First-principles data

Ga3Al3N5P (Cm), neutral Al vacancy (next to 4 N), 36-atom cell, from the pure elements / SevenNet-0 (machine-learned potential) / E_f: 4.22 eV